Calculated properties

Compound  Space group  System  Functional  Remark  Result
gas-phase reaction [MgBr2]2 → 2 MgBr2  -  -  a collision-limit estimate on PBE0-D3(BJ)  not checked against measurements  upper limit of log10 k∞ (k∞ in s⁻¹) at 200 °C -0.9; upper limit of log10 k∞ (k∞ in s⁻¹) at 300 °C 2.2; upper limit of log10 k∞ (k∞ in s⁻¹) at 400 °C 4.4
amorphous In-Ga-Zn oxide (In:Ga:Zn = 5:1:3)  -  Zn atom (bonded to 4 O at 1.96 to 2.13 Å), defect-free, quenched sample 1  r²SCAN with semicore states  such values missed their lab check; a learned potential made the glass; the sign means little, as η is near 1  zinc-67 quadrupolar coupling C_Q 16.2 MHz
a free-standing (001) film of 4 cation layers cut from non-polar orthorhombic (Pbcn) Hf0.5Zr0.5O2  -  indexed on a 5.0 × 5.7 × 5.2 Å cell, Hf and Zr in alternate planes, bare  r²SCAN+rVV10  this method missed its lab check  surface relaxation of the metal-layer spacing d_1,2 compared with the bulk crystal (first layer outermost, mean of both surfaces) -2.0 %; surface relaxation of the metal-layer spacing d_2,3 compared with the bulk crystal (first layer outermost, mean of both surfaces) 2.4 %
Ge-substituted rutile TiO2 (1 Ge_Ti per 8-f.u. cell)  -  stress-free, space group C2/m, the ideal rutile cell's axes a ≤ b  r²SCAN+rVV10  not checked against measurements  lattice parameter a 4.564 Å; unit-cell edge length b 4.564 Å; unit-cell edge length c 2.945 Å; V/f.u. 30.67 Å³; maximum absolute deviation of the lattice angles α, β, γ from 90° 0.2 degrees
amorphous In-Ga-Zn oxide (In:Ga:Zn = 3:1:1)  -  H atom (neighbours Zn at 1.73 Å (which has 3 O), In at 1.90 Å (5 O); nearest O at 2.74 and 2.83 Å) at an O vacancy holding one H (charge 0; as H on metal; the missing O was bonded to 3 In; nearest metals In at 1.9 Å, In at 2.1 Å, In at 2.5 Å, Zn at 2.6 Å and In at 3.6 Å)  HSE06 on r²SCAN geometries  not checked against measurements; a learned potential made the glass; this form is never the stable one in HSE06  ¹H isotropic hyperfine coupling constant 111 MHz; ¹H HFCC (smallest-magnitude principal component) 107 MHz; ¹H A-tensor principal value (middle by absolute value) 109 MHz; ¹H A-tensor principal value (largest by absolute value) 118 MHz
gaseous MoF4(NH2)  -  name: amidotetrafluoromolybdenum  ωB97M-V//ωB97X-D3(BJ)  not checked against measurements  vertical IE 9.93 eV; adiabatic ionization potential 9.58 eV; EA_v 1.91 eV; EA_adiab 2.59 eV; first VDE of the corresponding monoanion 3.17 eV
amorphous Al2O3 with 7.2 OH per nm²  -  reaction [C2H5O]* + Ru(EtCp)2 → EtCp* + [C2H5O]Ru(EtCp) (Ru(EtCp)2 = bis(ethylcyclopentadienyl)ruthenium) at a full inhibitor layer of ethanol (bound by EtOH + OH* → C2H5O* + H2O; 5.4 per nm²), 1.11 nm² cell  HSE06-D3(BJ)//r²SCAN+rVV10  not checked against measurements; from a constrained structure, not a true saddle; one patch of a glass that a learned potential made; the slab has a lower form  apparent activation energy relative to the separated reactants 4.38 eV; barrier height measured from the adsorbed state 5.13 eV
Ga-substituted m-phase Hf0.5Zr0.5O2 (P21/c) with a Ga cation fraction of 6.25% and a compensating O-vacancy fraction of 1.56%  -  no applied stress, one SQS realization with cell contents Hf15Zr15Ga2O63  HSE06  not checked against measurements  shortest axis of the pseudocubic unit cell 5.137 Å; intermediate pseudocubic lattice parameter 5.157 Å; largest pseudocubic lattice parameter 5.317 Å
initially clean monoclinic ZrO2(-111) with 3.0 HCl per nm² adsorbed  -  1.33 nm² supercell  r²SCAN+rVV10  -  broken backbonds per supercell 0.0
one Mo atom on free-standing single-layer 1T-PtSe2 with one Pt atom removed  -  at the highest point of the minimum-energy path through the sheet  r²SCAN+rVV10  -  sheet deformation energy 2.13 eV
amorphous oxide with a metal composition of In:Ga:Zn = 1:3:2  -  O atom (bonded to 3 Ga and 1 Zn; 3.21 Å from the defect) at interstitial H (charge +1; as a hydroxyl; nearest metals Zn at 2.4 Å, Zn at 2.5 Å, In at 2.6 Å, Ga at 2.6 Å and In at 2.7 Å)  HSE06 on r²SCAN geometries  such values missed their lab check; a learned potential made the glass  NQCC C_Q for ¹⁷O 2.06 MHz
amorphous SiO2 with 4.1 OH per nm²  -  reaction O-H* + Mo(PhEt)2 → O-Mo(PhEt)(PhEt·H)* (Mo(PhEt)2 = bis(ethylbenzene)molybdenum) at a full inhibitor layer of trimethoxy(propyl)silane (bound by Si(nPr)(OMe)3 + H* → SiC5H13O2* + CH4O; 2.8 per nm²), 1.45 nm² cell  optB88-vdW//r²SCAN+rVV10  not checked against measurements; an unconfirmed saddle; one patch of a glass that a learned potential made; the slab has a lower form  apparent activation energy relative to the separated reactants 2.97 eV; barrier height measured from the adsorbed state 3.94 eV; transition-state destabilization by the inhibitor (positive if raised), inhibited minus uninhibited surface at their respective best sites 3.48 eV
free-standing (001) slab of polar orthorhombic (Pca21) HfO2 with 6 cation layers  -  polar axis c, with 1 × (3 O replaced by 2 N) on each face per 26 Å² cell, faces named by its polarization as cut  r²SCAN+rVV10  not checked against measurements; the film left that phase as it relaxed, and what it became depends on the search  mean bond distance from N to its 4 nearest-neighbor cations at the surface the polarization points away from 2.12 Å; mean Bader charge qB of nitrogen with 4 cation neighbours at the negatively polarised face -1.69 e; mean bond distance from O to its 2 nearest-neighbor cations at the surface the polarization points away from 2.00 Å; mean Bader charge qB of oxygen with 2 cation neighbours at the negatively polarised face -1.27 e; mean bond distance from O to its 3 nearest-neighbor cations at the surface the polarization points away from 2.11 Å; mean Bader charge qB of oxygen with 3 cation neighbours at the negatively polarised face -1.32 e
the gas-phase ion-pair formation e⁻ + AlMe3(NMe3) → AlMe3⁻ + NMe3⁺ + e⁻  -  -  B2GP-PLYP-D3(BJ)//ωB97X-D3(BJ)  not checked against measurements  thermodynamic energy threshold E_thr at 0 K 9.01 eV
gaseous GeFI3⁻  -  doublet, anion of: fluorotriiodogermane  ωB97X-D3(BJ)  -  ZPE 0.101 eV; lowest harmonic vibrational frequency 17 cm⁻¹; highest normal-mode frequency (harmonic) 636 cm⁻¹
4H-SiC  -  vacancy–vacancy defect pair (V_C–V_Si), on the hexagonal site of Si and the quasi-cubic site of C, magnetic moment 2 μB at charge 0 and 1 μB at charge -1, metastable configuration at charge -1  r²SCAN  the spin is unsure; such energies were too low in their lab check  vertical emission energy for radiative electron capture at charge state 0 0.68 eV; vertical excitation energy from the defect level to the CBM, initial charge state -1 1.28 eV; vertical transition energy for radiative hole capture, initial charge state -1 1.33 eV; vertical optical ionization energy, hole to the valence band, initial charge state 0 1.92 eV
[CrF6]3− in water  -  octahedral coordination, spin quartet  B3LYP-D4/C-PCM with 12 explicit outer waters  -  mean length of the Cr–F bonds 1.936 Å; H-bond count with outer waters (solute as donor) 0.00; number of hydrogen bonds donated to the solute by outer-shell water molecules 10
clean mixed-dimer InP(001)-(2×4) surface  -  reaction CBr4(g) → CBr3* + Br* (dissociative adsorption; CBr3 goes to the In atom and Br to the P atom) at the two atoms of one dimer (bare In and bare P), 2.77 nm² supercell  RPBE//r²SCAN+rVV10  r2SCAN+rVV10 missed its lab check on barriers  ΔE‡ (from the adsorbed state) 0.46 eV; TS energy vs. separated reactants 0.41 eV; reverse activation energy 0.95 eV
ferroelectric orthorhombic (Pca2_1) HfO2 with 3.12% uncompensated oxygen vacancies (per O site)  -  epitaxial (001) film, -2% in-plane biaxial strain, Hf32O62 supercell, single domain, 1 = long axis, 3 = direction of P with fluorite as reference  LDA  not checked against measurements  stiffness matrix element C11 474 GPa; stiffness matrix element C22 406 GPa; stiffness matrix element C33 406 GPa; stiffness matrix element C23 151 GPa; stiffness matrix element C13 154 GPa; stiffness matrix element C12 213 GPa
Hf in place of one Si atom 1.4 Å below the Si-terminated MnP-type RhSi(011) surface  -  axes b < a < c  BEEF-vdW on rescaled rev-vdW-DF2 geometries  the same calculation in rev-vdW-DF2 missed its lab check on pure metals; a whole plane shifted sideways, so it may depend on the slab's size; reference state: a whole plane shifted sideways, so it may depend on the slab's size  segregation energy relative to the equivalent site 4.2 Å below the surface (negative if this site is favored) -0.16 eV
gaseous N,N'-di-tert-butylacetamidine (HtBu-amd)  -  N atom (bonded to H and 2 C), isolated molecule  HSE06 ΔSCF on r²SCAN+rVV10 geometries  -  N 1s ionization potential (IP, relative to vacuum, aligned to one experimental line) 404.52 eV; N 1s binding energy shift relative to N bonded to 3 H in gas-phase NH3 -1.00 eV
porous organosilicate glass (SiCOH) with two methyl groups to three Si (modelled as Si27C18O45H54)  -  one H2 molecule, at one cell's lowest site, centred 2.8 Å from the nearest atom of the undisturbed glass, closest contact H to H 2.78 Å  rev-vdW-DF2 on r²SCAN+rVV10 geometries  not checked against measurements; the glass is a bond-switching model  E(host + dissolved gas) − E(host) − E(free gas) -0.11 eV
isolated neutral Mn–Br atom pair  -  lowest electronic state found, relative to the separated-atom limit  scalar-relativistic LDA  not checked against measurements  energy relative to the separated atoms at R = 0.25 Å 9123.7 eV; energy relative to the separated atoms at R = 0.3 Å 5980.6 eV; energy relative to the separated atoms at R = 0.35 Å 4084.2 eV; energy relative to the separated atoms at R = 0.4 Å 2769.6 eV; energy relative to the separated atoms at R = 0.45 Å 1941.8 eV; energy relative to the separated atoms at R = 0.5 Å 1409.0 eV
trigonal Ni2Al3  No. 164  interstitial Mg (Mg_i)  LAK + defect scattering theory  not checked against measurements  direction-averaged residual resistivity per atomic percent in the dilute limit 2.18 μΩ cm per at.%